Simulation summary

formula & case & method & remark & solute binding energy relative to a substitutional site in bulk CoSi, negative if bound [eV] \\
\hline
Cl substituting for Si at the coincidence interface of B20 CoSi(001) with TiN(001) & substituting on the most compressed Si site, one solute atom per 0.77 nm², matched at 4:9 surface cells, rotated by 0°, TiN strained by -2.4% and -2.4% & r2SCAN & not checked against measurements; an idealized interface, with no sites tried inside the TiN; r2SCAN probably overstates its magnetism; the host has moments that may be an artifact; the interface was relaxed in a higher electronic state & -0.24 \\
C replacing Si at the coincidence-site interface joining the (001) face of B20 CoSi to the (110) face of body-centred cubic Ta & substituting for Si on the interface plane, one solute atom per 1.15 nm², matched at 6:15 surface cells, rotated by 1°, Ta strained by 2.7% and -3.2% & r2SCAN & not checked against measurements; an idealized interface, with no sites tried inside the Ta; r2SCAN probably overstates its magnetism; a lower structure may exist; a lower, rearranged form isn't counted; may not be fully relaxed; the host has moments that may be an artifact; the interface was relaxed in a higher electronic state; the solute relaxes over 1 Å off that site & -2.35 \\